DFT results

Sc₃In₂N₅ (space group R3̄m), ε_[0001] = +2%, uniaxial by vdW-DF-C09 => hole mass (harmonic mean over directions) 0.418 m_e
cubic strontium titanate (space group Pm3̄m), ε_[001] = +2%, uniaxial by LDA (remark: doubtful) => hole mass (harmonic mean over directions) 1.181 m_e
Mg₂TiGeO₆ (space group R3), P = 15 GPa by PBEsol => hole mass (harmonic mean over directions) 1.523 m_e
lutetium tantalate (space group Pnc2) by r²SCAN+rVV10 (remark: doubtful: it relaxed to a cell whose proportions differ from the given one's by over 8%) => hole mass (harmonic mean over directions) 5.914 m_e
θ-alumina (space group C2/m), under biaxial strain of +1.6% in the (001) plane, other dimensions fixed by PBE => hole mass (harmonic mean over directions) 4.761 m_e, energy relative to the unstrained cell 6.482 meV/atom, mean in-plane stress, positive in tension 6.581 GPa
cubic perovskite lead titanate, P = 8 GPa by GLLB-SC => hole mass (harmonic mean over directions) 0.577 m_e
Y₂InGaO₆ (space group P6̄m2), ε_[112̄0] = -1%, uniaxial by PBEsol => hole mass (harmonic mean over directions) 1.177 m_e, energy relative to the unstrained cell 0.628 meV/atom, uniaxial stress, positive in tension -1.574 GPa
InAl3As4 (space group P-43m), +2.25% uniaxial strain along [001], other dimensions held by PBE => hole mass (harmonic mean over directions) 0.170 m_e, energy relative to the unstrained cell 3.580 meV/atom, uniaxial stress, positive in tension 2.073 GPa
Ag₂ThN₂ (space group P3̄), P = 6 GPa by mBJ => hole mass (harmonic mean over directions) 1.252 m_e
SnGeO₄ (space group Pmn2₁), under +2.25% shear between [001] and [100] by PBE (remark: doubtful: the differences between the cells may be largely numerical noise or rounding) => hole mass (harmonic mean over directions) 1.512 m_e
lead scandium niobate (space group Amm2) by LDA+U => hole mass (harmonic mean over directions) 0.543 m_e
GeSi₂O₆ (space group C2) by LDA (remark: doubtful) => hole mass (harmonic mean over directions) 3.464 m_e
WSi2O6 (space group C222) by LDA (remark: doubtful: the gap is so narrow that the bands may be inverted) => hole mass (harmonic mean over directions) 1.182 m_e
SnCdO₂ (space group P4mm), at the lattice parameters of SnZnO₂ by PBE+D3(BJ) => hole mass (harmonic mean over directions) 0.766 m_e
Zn3InScO6 (space group R3m) by PBEsol => hole mass (harmonic mean over directions) 1.085 m_e
SrMgSeTe (space group R3m) by revPBE+D3(BJ) => hole mass (harmonic mean over directions) 0.432 m_e, shear modulus (Hill average) 28.91 GPa, Young's modulus (Hill average) 72.37 GPa, elastic constant C11 84.07 GPa, elastic constant C12 29.99 GPa
rock-salt TlCl (space group Fm-3m) by AM05 => hole mass (harmonic mean over directions) 0.418 m_e; vs expt.: TlCl (CsCl structure, Pm-3m): hole mass 0.98 m_e (along perpendicular, polaron mass, X point)
In₂GeSiO₇ (space group Cm), under +4.5% shear between [001] and [010] by PBEsol (remark: doubtful) => hole mass (harmonic mean over directions) 2.459 m_e
TiSi₃O₈ (space group R3m), ε_[11̄00] = -3%, uniaxial by PBEsol => hole mass (harmonic mean over directions) 1.429 m_e, energy relative to the unstrained cell 5.876 meV/atom, uniaxial stress, positive in tension -3.163 GPa
GeC₂O₆ (space group C2) by r2SCAN => hole mass (harmonic mean over directions) 2.012 m_e
SnZrSi₂O₈ (space group I4̄m2) by mBJ => hole mass (harmonic mean over directions) 2.801 m_e
La₃Ge₂N₃O₄ (space group I4̄m2) by PBEsol => hole mass (harmonic mean over directions) 1.059 m_e
Sn₅MgO₆ (space group P4mm), biaxial ε∥ = +1.5%, (001) plane by SCAN => hole mass (harmonic mean over directions) 1.438 m_e
Cu₂Cd₃P₁₀ (space group R3m) by rSCAN (remark: doubtful) => hole mass (harmonic mean over directions) 0.329 m_e